[MoO(SO4)(OH)(H2O)3](aq), distorted octahedral, doublet, ligand bound by 1 sulfuryl O; ligand, in any protonation state: sulfate
functional: ωB97M-V/SMD//B3LYP-D4 with no outer waters
intrinsic atomic orbital charge on Mo: 1.81 e
intrinsic atomic orbital charge on the SO4 ligand: -1.41 e
mean intrinsic atomic orbital charge per water ligand: 0.17 e
intrinsic atomic orbital charge on the oxo ligand: -0.49 e
intrinsic atomic orbital charge on the hydroxide ligand: -0.41 e
intrinsic atomic orbital charge on the most positive H: 0.457 e

elementary step Si3H8* → SiH3SiHSiH3* + H* on the Si termination of tetragonal WSi2(112) at 8.0 nm⁻² Cl precoverage, simulation cell of 1.24 nm² in the surface plane
functional: harmonic transition-state theory on RPBE//rev-vdW-DF2
remark: the layer has a lower arrangement that the search missed; the surface itself rearranges; counts from the reactant's rearranged layer; the top may be too high, as its layer is in a higher form than the reactant's; may include a further rebuilding of the surface
log10 of the reaction probability per collision from the gas (300 °C, if the layer doesn't block it): -28.8

bixbyite yttrium(III) oxide, Si–O complex (Si_Y–O_i), charge -1, C1 symmetry, local vibrational mode: the 4th highest of 5 found about its light atoms
functional: DFT (r2SCAN)
remark: its lab check passed, but had no case like this
isotope shift of the harmonic wavenumber (³⁰Si in place of ²⁸Si at the defect's Si): -3.4 cm-1

extra carbon atom in an interstitial position near the (001) Si/SiO2 boundary (atomistic model 2), 1.3 Å into the Si from interface 1, bonded to 3 Si at charge +1, bonded to 3 Si at charge -2
functional: hybrid DFT (HSE06)
remark: one site in one model; its rebonding leaves an atom further out short of a bond
net spin moment (charge state -2): 0.00 μB
length of the C atom's shortest bond, to Si (charge state -2): 1.755 Å
intrinsic atomic orbital (IAO) charge of the C atom (charge state -2): -1.21 e

monoclinic HfO2 [P21/c], Ta on Hf's site next to Zr on Hf's site, charge -1, spin 1, about C1 symmetry, nucleus: Ta with 7 O at 2.10 to 2.26 Å, part of the defect and with the most spin
functional: hybrid DFT (HSE06)
net spin on the atom (in its Voronoi cell): 1.242 electrons
net s spin on the atom (in its PAW sphere): 0.126 electrons
net p spin on the atom (in its PAW sphere): 0.003 electrons
net d spin on the atom (in its PAW sphere): 1.192 electrons
net f spin on the atom (in its PAW sphere): 0.002 electrons

amorphous Ga-Zn oxide (Ga:Zn = 2:1), O atom (bonded to 2 Ga and 1 Zn; 3.28 Å from the defect) at an O vacancy holding two H (charge 0; as two H on metals; the missing O was bonded to 2 Ga and 1 Zn; nearest metals Ga at 1.7 Å, Zn at 1.8 Å, Ga at 2.1 Å, Ga at 3.0 Å and Ga at 3.3 Å)
functional: DFT (r2SCAN)
remark: not checked against measurements; a learned potential made the glass; with the core hole its sign may differ
initial-state O 1s binding-energy shift (relative to its element's mean in the defect-free film): 0.04 eV
initial-state O 1s binding-energy shift (relative to the same atom without the defect): 0.01 eV

reaction AlH3(N(CH3)3)* → AlH2(N(CH3)3)* + H* on Al/Ir-terminated IrAl(110) precovered with 15.6 Ir per nm², simulation cell of 1.02 nm² in the surface plane
functional: optB88-vdW//rev-vdW-DF2
remark: the same calculation in rev-vdW-DF2 missed its lab check on clean surfaces' barriers
energy of the transition state relative to the gas-phase reactant: -3.78 eV

Ba-W co-doped m-HfO2 (P21/c), 3.12 cat% Ba and 3.12 cat% W, fully relaxed Hf30BaWO64 supercell, one special quasi-random structure
functional: hybrid DFT (HSE06)
remark: not checked against measurements
mean optical permittivity: 4.32

amorphous indium-zinc oxide (1:3 In:Zn), O atom (bonded to 5 Zn; to 4 Zn without the defect; 2.71 Å from the defect) at an O vacancy (charge +2; the missing O was bonded to 4 Zn; nearest metals Zn at 1.5 Å, Zn at 1.9 Å, Zn at 2.8 Å, Zn at 2.9 Å and Zn at 3.0 Å)
functional: HSE06 on r2SCAN geometries
remark: such values missed their lab check; a learned potential made the glass; includes a lasting rearrangement of the glass
quadrupole coupling C_Q of ¹⁷O: -3.10 MHz

the third intermediate in the aqueous cleavage of the Ta-N bond of TaO(OH)2-NHTaO(OH)2 (a cluster model of the oxidised surface of a nitride of Ta) by HO2⁻ (keeping its O-O bond), 3 further explicit waters, etchant at 1 mol/L, a path on which the metal first binds the new group; at this point: with the bond whole and a new group other than water on the metal
functional: ωB97M-V/SMD//B3LYP-D4
Ta-N Wiberg bond order (bond to the leaving group): 0.46
intrinsic atomic orbital charge on the central Ta: 1.93 e
intrinsic atomic orbital charge on the leaving N: -0.96 e

monoclinic zirconium oxide [P21/c], Rh atom occupying a Zr lattice site (Rh_Zr), charge -2, spin 1/2, about C1 symmetry, nucleus: Zr with 7 O at 1.98 to 2.27 Å, 3.26 Å from the atom with the most spin
functional: hybrid DFT (HSE06)
remark: not checked against measurements; this charge is never the stable one
quadrupole coupling eQVzz/h of ⁹¹Zr: -35.5 MHz
field-gradient asymmetry η: 0.64

amorphous indium-gallium oxide (3:1 In:Ga), O atom (bonded to 4 In at 2.07 to 2.29 Å), defect-free, melt-quenched sample 8
functional: LAK on r2SCAN geometries
remark: such values missed their lab check; a learned potential made the glass
quadrupole coupling C_Q of ¹⁷O: 1.97 MHz

AlHF(ads) on RuAl(110) with Al/Ru termination
functional: rev-vdW-DF2
remark: this method missed its lab check
formation energy (against Al(s) and HF(g)): -3.52 eV

α-cristobalite SiO2(101) with 4.9 single silanols per nm², reaction O-GaMe2* + OH → O-GaMe(CH2)* + H2O (hydrogen abstraction by a radical; following O-H* + GaMe3 → O-GaMe2* + CH4; the grafted Ga is bonded to one O and one OH of the surface), 1.63 nm² cell
functional: r2SCAN+rVV10
remark: not checked against measurements; no other adsorption site was searched
adsorption energy before reaction (negative if bound): -0.60 eV

initially clean Mo(110) surface with Br at a coverage of 1.2 × 10¹⁴ cm⁻², recoil ejection of Br from the surface, PKA: outermost Br with 3 Br–Mo bonds to the surface, direction: outward normal, cell: 0.84 nm², temperature: 0 K
functional: r2SCAN molecular dynamics
remark: this method missed its lab check on differences between elements' cohesive energies; from the kinematics of one elastic head-on hit from behind, so not a sputtering threshold
minimum He ion energy to give the threshold recoil: 23.3 eV
minimum Ne ion energy to give the threshold recoil: 6.57 eV
minimum Ar ion energy to give the threshold recoil: 4.76 eV
minimum Kr ion energy to give the threshold recoil: 4.23 eV
minimum Xe ion energy to give the threshold recoil: 4.50 eV
minimum electron energy to give the threshold recoil: 136 keV

ordered Mg0.25Zn0.75Se [P-43m], Ru atom occupying a Zn lattice site (Ru_Zn), ordered phase of the alloy
functional: r2SCAN with HSE06 band edges
highest stable charge: 2 e
lowest stable charge: -1 e